{"formula": "NiS3SrZr", "sg": "Cmcm, No. 63", "xc": "r²SCAN", "shortest Ni–S bond length [Å]": 2.26, "shortest Zr–S bond length [Å]": 2.57, "shortest Sr–S bond length [Å]": 2.93}
{"formula": "I8MnTl6", "sg": "P-31m, No. 162", "xc": "r²SCAN+U+rVV10", "shortest Mn–I bond length [Å]": 2.95, "shortest Tl–I bond length [Å]": 3.41}
{"formula": "Ir8MgSc3", "sg": "P3m1, No. 156", "xc": "r²SCAN", "distance between nearest iridium atoms [Å]": 2.52, "shortest Sc–Ir bond length [Å]": 2.96, "shortest Mg–Ir bond length [Å]": 3.01}
{"formula": "Na2LiHgF6", "sg": "P1", "xc": "r²SCAN", "shortest Li–F bond length [Å]": 1.90, "shortest Hg–F bond length [Å]": 2.08, "shortest Na–F bond length [Å]": 2.20}
{"formula": "AsBaFr", "sg": "Pnma, No. 62", "xc": "r²SCAN+rVV10", "shortest Ba–As bond length [Å]": 3.27, "shortest Fr–As bond length [Å]": 3.76}
{"formula": "Fe2PoBr8", "sg": "C2/m", "xc": "r²SCAN+U+rVV10", "shortest Fe–Br bond length [Å]": 2.34, "shortest Po–Br bond length [Å]": 2.78}
{"formula": "MgPt5Sc4", "sg": "P4/mmm, No. 123", "xc": "r²SCAN", "shortest Mg–Pt bond length [Å]": 2.79, "shortest Sc–Pt bond length [Å]": 2.79}
{"formula": "MgSc3Zn8", "sg": "R3m, No. 160", "xc": "r²SCAN", "distance between nearest zinc atoms [Å]": 2.58, "shortest Sc–Zn bond length [Å]": 3.02, "shortest Mg–Zn bond length [Å]": 3.03}
{"formula": "Ag2BaCs2I6", "sg": "C2/m, No. 12", "xc": "r²SCAN+rVV10", "shortest Ag–I bond length [Å]": 2.72, "shortest Ba–I bond length [Å]": 3.38, "shortest Cs–I bond length [Å]": 3.82}
{"formula": "Ga3Ti4Zn", "sg": "Fmmm, No. 69", "xc": "r²SCAN", "shortest Ti–Ga bond length [Å]": 2.77, "shortest Zn–Ga bond length [Å]": 2.78}
{"formula": "CrGa2InS6", "sg": "C2/c, No. 15", "xc": "r²SCAN", "shortest Ga–S bond length [Å]": 2.25, "shortest Cr–S bond length [Å]": 2.42, "shortest In–S bond length [Å]": 2.58}
{"formula": "CuIrSi2Y", "sg": "I-4m2, No. 119", "xc": "r²SCAN", "distance between nearest silicon atoms [Å]": 2.38, "shortest Cu–Si bond length [Å]": 2.39, "shortest Ir–Si bond length [Å]": 2.39, "shortest Y–Si bond length [Å]": 3.09}